Simulation summary

Task: estimate the PBE result for LaCo8Si5 (space group I4/mcm).
Answer: formation enthalpy -0.5 eV atom⁻¹

Task: estimate the PBEsol result for IrTi3Si4 (space group Pm) (-1.6% (001) biaxial strain).
Answer: cell volume per atom 14 A^3/atom